Computed values

Calculations on a pair of neutral Cl and Tl atoms in vacuum (lowest electronic state found, relative to the separate atoms) with scalar-relativistic ωB97M-V (remark: not checked against measurements; lacks spin-orbit coupling, which matters here) yield an E_int at R = 1.6 Å of 10.42 eV, an E_int at R = 1.8 Å of 1.789 eV, an E_int at R = 2 Å of -2.159 eV and an E_int at R = 2.2 Å of -3.821 eV.
With scalar-relativistic CCSD(T), we obtain for a pair of neutral Ne and Rb atoms in vacuum (lowest electronic state found, relative to the separate atoms) (remark: not checked against measurements) an E_int at R = 3 Å of 0.086 eV.
Calculations on a pair of neutral Na and K atoms in vacuum (lowest electronic state found, relative to the separate atoms) with scalar-relativistic Hartree-Fock (remark: not checked against measurements) yield an E_int at R = 0.125 Å of 10562.1 eV, an E_int at R = 0.15 Å of 7742.5 eV, an E_int at R = 0.2 Å of 4499.5 eV, an E_int at R = 0.25 Å of 2826.2 eV, an E_int at R = 0.3 Å of 1901.5 eV and an E_int at R = 0.35 Å of 1356.8 eV.
With scalar-relativistic ωB97M-V, we obtain for a pair of neutral Be and Nb atoms in vacuum (lowest electronic state found, relative to the separate atoms) (remark: not checked against measurements) an E_int at R = 0.35 Å of 1008.5 eV, an E_int at R = 0.4 Å of 715.1 eV, an E_int at R = 0.45 Å of 517.6 eV, an E_int at R = 0.5 Å of 383.0 eV, an E_int at R = 0.6 Å of 222.6 eV and an E_int at R = 0.7 Å of 136.4 eV.
With scalar-relativistic CCSD(T), we obtain for a pair of neutral Zr and Ru atoms in vacuum (lowest electronic state found, relative to the separate atoms) (remark: not checked against measurements; less sure, as one determinant describes the pair poorly) an E_int at R = 1.6 Å of 0.283 eV.
With scalar-relativistic PBE0, we obtain for a pair of neutral Xe and Lu atoms in vacuum (lowest electronic state found, relative to the separate atoms) (remark: not checked against measurements) an E_int at R = 1.5 Å of 46.78 eV, an E_int at R = 1.6 Å of 33.09 eV, an E_int at R = 1.8 Å of 16.87 eV, an E_int at R = 2 Å of 8.742 eV, an E_int at R = 2.2 Å of 4.514 eV and an E_int at R = 2.4 Å of 2.348 eV.
Calculations on a pair of neutral S and Cs atoms in vacuum (lowest electronic state found, relative to the separate atoms) with scalar-relativistic PBE0 (remark: not checked against measurements) yield an E_int at R = 2 Å of 1.297 eV, an E_int at R = 2.2 Å of -0.979 eV and an E_int at R = 2.4 Å of -2.101 eV.
With scalar-relativistic LDA, we obtain for an isolated pair of neutral Hf and Pb atoms (lowest electronic state found, relative to the separate atoms) (remark: not checked against measurements; lacks spin-orbit coupling, which matters here) an E_int at R = 1.2 Å of 138.5 eV, an E_int at R = 1.3 Å of 91.33 eV, an E_int at R = 1.4 Å of 60.21 eV, an E_int at R = 1.5 Å of 39.33 eV, an E_int at R = 1.6 Å of 25.18 eV and an E_int at R = 1.8 Å of 9.117 eV.
With scalar-relativistic MP2, we obtain for a pair of neutral Sr and Os atoms in vacuum (lowest electronic state found, relative to the separate atoms) (remark: not checked against measurements) an E_int at R = 0.6 Å of 1769.5 eV, an E_int at R = 0.7 Å of 1012.6 eV, an E_int at R = 0.8 Å of 606.5 eV, an E_int at R = 0.9 Å of 368.0 eV and an E_int at R = 1 Å of 224.7 eV.
With scalar-relativistic ωB97M-V, we obtain for a pair of neutral Fe and Hg atoms in vacuum (lowest electronic state found, relative to the separate atoms) (remark: not checked against measurements) an E_int at R = 1.4 Å of 34.21 eV, an E_int at R = 1.5 Å of 23.05 eV, an E_int at R = 1.6 Å of 15.41 eV, an E_int at R = 1.8 Å of 6.865 eV, an E_int at R = 2 Å of 2.977 eV and an E_int at R = 2.2 Å of 1.268 eV.
Calculations on a pair of neutral Al and Se atoms in vacuum (lowest electronic state found, relative to the separate atoms) with scalar-relativistic Hartree-Fock (remark: not checked against measurements; the basis may hold a barely bound electron too tightly) yield an E_int at R = 0.6 Å of 525.2 eV.
Calculations on a pair of neutral Ar and Xe atoms in vacuum (lowest electronic state found, relative to the separate atoms) with scalar-relativistic Hartree-Fock (remark: the same calculation in r2SCAN missed its lab check on noble gases' repulsion below 80 eV) yield an E_int at R = 1.2 Å of 98.97 eV, an E_int at R = 1.3 Å of 71.10 eV, an E_int at R = 1.4 Å of 51.60 eV, an E_int at R = 1.5 Å of 38.44 eV, an E_int at R = 1.6 Å of 29.27 eV and an E_int at R = 1.8 Å of 17.30 eV.
With scalar-relativistic PBE0, we obtain for an isolated pair of neutral F and Sr atoms (lowest electronic state found, relative to the separate atoms) (remark: not checked against measurements) an E_int at R = 0.15 Å of 11263.4 eV, an E_int at R = 0.2 Å of 6605.4 eV, an E_int at R = 0.25 Å of 4191.0 eV, an E_int at R = 0.3 Å of 2754.6 eV, an E_int at R = 0.35 Å of 1875.5 eV and an E_int at R = 0.4 Å of 1321.3 eV.
With scalar-relativistic r²SCAN, we obtain for a pair of neutral Mn and Zr atoms in vacuum (lowest electronic state found, relative to the separate atoms) (remark: not checked against measurements; r2SCAN's free Zr atom has a configuration that isn't the lowest in CCSD(T)) an E_int at R = 0.9 Å of 166.5 eV, an E_int at R = 1 Å of 96.39 eV, an E_int at R = 1.1 Å of 55.91 eV, an E_int at R = 1.2 Å of 31.68 eV, an E_int at R = 1.3 Å of 17.00 eV and an E_int at R = 1.4 Å of 8.313 eV.
Calculations on an isolated pair of neutral O and Ga atoms (lowest electronic state found, relative to the separate atoms) with scalar-relativistic PBE0 (remark: not checked against measurements) yield an E_int at R = 0.4 Å of 954.7 eV, an E_int at R = 0.45 Å of 670.8 eV, an E_int at R = 0.5 Å of 482.6 eV, an E_int at R = 0.6 Å of 266.2 eV, an E_int at R = 0.7 Å of 156.3 eV and an E_int at R = 0.8 Å of 94.39 eV.
Calculations on a pair of neutral Zn and Kr atoms in vacuum (lowest electronic state found, relative to the separate atoms) with scalar-relativistic r²SCAN (remark: not checked against measurements) yield an E_int at R = 0.25 Å of 10950.1 eV, an E_int at R = 0.3 Å of 7146.3 eV, an E_int at R = 0.35 Å of 4739.5 eV, an E_int at R = 0.4 Å of 3296.9 eV, an E_int at R = 0.45 Å of 2369.2 eV and an E_int at R = 0.5 Å of 1726.1 eV.
With scalar-relativistic LDA, we obtain for an isolated pair of neutral Na and Pt atoms (lowest electronic state found, relative to the separate atoms) (remark: not checked against measurements) an E_int at R = 0.25 Å of 8157.7 eV, an E_int at R = 0.3 Å of 5208.8 eV, an E_int at R = 0.35 Å of 3492.9 eV, an E_int at R = 0.4 Å of 2437.0 eV, an E_int at R = 0.45 Å of 1743.7 eV and an E_int at R = 0.5 Å of 1266.4 eV.
With scalar-relativistic LDA, we obtain for a pair of neutral Al and Te atoms in vacuum (lowest electronic state found, relative to the separate atoms) (remark: not checked against measurements) an E_int at R = 0.2 Å of 11767.5 eV, an E_int at R = 0.25 Å of 7256.6 eV, an E_int at R = 0.3 Å of 4833.3 eV, an E_int at R = 0.35 Å of 3359.2 eV, an E_int at R = 0.4 Å of 2370.4 eV and an E_int at R = 0.45 Å of 1712.8 eV.
Calculations on a pair of neutral Ni and Se atoms in vacuum (lowest electronic state found, relative to the separate atoms) with scalar-relativistic PBE0 (remark: not checked against measurements) yield an E_int at R = 2 Å of -2.951 eV.
Calculations on a pair of neutral V and Bi atoms in vacuum (lowest electronic state found, relative to the separate atoms) with scalar-relativistic CCSD(T) (remark: not checked against measurements; lacks spin-orbit coupling, which matters here) yield an E_int at R = 1.8 Å of 6.686 eV, an E_int at R = 2 Å of 1.515 eV and an E_int at R = 2.2 Å of -0.654 eV.
With scalar-relativistic PBE0, we obtain for a pair of neutral H and Hf atoms in vacuum (lowest electronic state found, relative to the separate atoms) (remark: not checked against measurements) an E_int at R = 0.3 Å of 488.2 eV, an E_int at R = 0.35 Å of 333.6 eV and an E_int at R = 0.4 Å of 236.3 eV.
With scalar-relativistic MP2, we obtain for a pair of neutral C and Sc atoms in vacuum (lowest electronic state found, relative to the separate atoms) (remark: not checked against measurements) an E_int at R = 0.35 Å of 828.6 eV, an E_int at R = 0.4 Å of 597.6 eV, an E_int at R = 0.45 Å of 446.0 eV, an E_int at R = 0.5 Å of 339.8 eV, an E_int at R = 0.6 Å of 197.2 eV and an E_int at R = 0.7 Å of 110.8 eV.
Calculations on a pair of neutral S and Cl atoms in vacuum (lowest electronic state found, relative to the separate atoms) with scalar-relativistic CCSD(T) (remark: not checked against measurements) yield an E_int at R = 0.45 Å of 905.5 eV, an E_int at R = 0.5 Å of 674.5 eV, an E_int at R = 0.6 Å of 403.3 eV, an E_int at R = 0.7 Å of 260.9 eV, an E_int at R = 0.8 Å of 176.0 eV and an E_int at R = 0.9 Å of 117.5 eV.
Calculations on an isolated pair of neutral Br and Ag atoms (lowest electronic state found, relative to the separate atoms) with scalar-relativistic LDA (remark: not checked against measurements) yield an E_int at R = 2.2 Å of -3.381 eV.
Calculations on a pair of neutral Co and Pt atoms in vacuum (lowest electronic state found, relative to the separate atoms) with scalar-relativistic Hartree-Fock (remark: not checked against measurements) yield an E_int at R = 0.35 Å of 7511.6 eV, an E_int at R = 0.4 Å of 5080.8 eV, an E_int at R = 0.45 Å of 3561.6 eV, an E_int at R = 0.5 Å of 2564.5 eV, an E_int at R = 0.6 Å of 1372.8 eV and an E_int at R = 0.7 Å of 745.5 eV.
With scalar-relativistic LDA, we obtain for a pair of neutral He and Sn atoms in vacuum (lowest electronic state found, relative to the separate atoms) (remark: not checked against measurements) an E_int at R = 0.1 Å of 6727.8 eV, an E_int at R = 0.125 Å of 4643.9 eV, an E_int at R = 0.15 Å of 3382.0 eV, an E_int at R = 0.2 Å of 2011.8 eV, an E_int at R = 0.25 Å of 1303.6 eV and an E_int at R = 0.3 Å of 875.4 eV.
With scalar-relativistic ωB97M-V, we obtain for an isolated pair of neutral F and Ca atoms (lowest electronic state found, relative to the separate atoms) (remark: not checked against measurements) an E_int at R = 0.125 Å of 9160.0 eV, an E_int at R = 0.15 Å of 6728.6 eV, an E_int at R = 0.2 Å of 3925.1 eV, an E_int at R = 0.25 Å of 2456.4 eV, an E_int at R = 0.3 Å of 1634.2 eV and an E_int at R = 0.35 Å of 1148.6 eV.
With scalar-relativistic r²SCAN, we obtain for a pair of neutral Al and Br atoms in vacuum (lowest electronic state found, relative to the separate atoms) (remark: not checked against measurements) an E_int at R = 0.2 Å of 8659.7 eV, an E_int at R = 0.25 Å of 5418.0 eV, an E_int at R = 0.3 Å of 3533.0 eV, an E_int at R = 0.35 Å of 2398.2 eV, an E_int at R = 0.4 Å of 1696.3 eV and an E_int at R = 0.45 Å of 1245.2 eV.
Calculations on an isolated pair of neutral Co and Zn atoms (lowest electronic state found, relative to the separate atoms) with scalar-relativistic PBE0 (remark: not checked against measurements) yield an E_int at R = 0.25 Å of 8534.1 eV, an E_int at R = 0.3 Å of 5530.3 eV, an E_int at R = 0.35 Å of 3792.9 eV, an E_int at R = 0.4 Å of 2580.7 eV, an E_int at R = 0.45 Å of 1767.2 eV and an E_int at R = 0.5 Å of 1242.1 eV.
Calculations on a pair of neutral Zn and Y atoms in vacuum (lowest electronic state found, relative to the separate atoms) with scalar-relativistic r²SCAN (remark: not checked against measurements) yield an E_int at R = 1.2 Å of 55.07 eV, an E_int at R = 1.3 Å of 36.80 eV, an E_int at R = 1.4 Å of 24.88 eV, an E_int at R = 1.5 Å of 17.03 eV, an E_int at R = 1.6 Å of 11.74 eV and an E_int at R = 1.8 Å of 5.579 eV.
With scalar-relativistic CCSD(T), we obtain for a pair of neutral Te and Bi atoms in vacuum (lowest electronic state found, relative to the separate atoms) (remark: not checked against measurements; lacks spin-orbit coupling, which matters here) an E_int at R = 1.2 Å of 162.4 eV, an E_int at R = 1.3 Å of 107.5 eV, an E_int at R = 1.4 Å of 71.95 eV, an E_int at R = 1.5 Å of 48.31 eV, an E_int at R = 1.6 Å of 32.24 eV and an E_int at R = 1.8 Å of 13.38 eV.
With scalar-relativistic LDA, we obtain for a pair of neutral Ti and Sb atoms in vacuum (lowest electronic state found, relative to the separate atoms) (remark: not checked against measurements) an E_int at R = 0.25 Å of 11389.2 eV, an E_int at R = 0.3 Å of 7351.4 eV, an E_int at R = 0.35 Å of 4951.9 eV, an E_int at R = 0.4 Å of 3469.3 eV, an E_int at R = 0.45 Å of 2515.1 eV and an E_int at R = 0.5 Å of 1872.2 eV.